[r2SCAN meta-GGA] YSc3Al2N6 (No. 164), V_Y^0 defect, 48-atom host supercell, chemical potentials taken from the elemental phases: E_form = 7.64 eV
[r²SCAN+SOC] ScHf2Cu9 (C2/m), Au substituting for Cu (site 3 of 3), 1 in 27 (remark: doubtful: it includes the strain energy of another functional's geometry): substitution energy = -0.35 eV
[DFT (PBEsol)] CaAg2Ga2 (No. 129), (100) slab, thickness t = 8.6 Å: surface energy per unit area = 0.96 J m-2
[HSE06 hybrid DFT] MgAg2GeTe4 (I-42m): lattice parameter a = 6.341 Å, unit cell dimension c = 12.78 Å, D_calc = 5.319 g/cm3, average nearest-neighbor distance = 2.683 Å, min. internuclear distance = 2.611 Å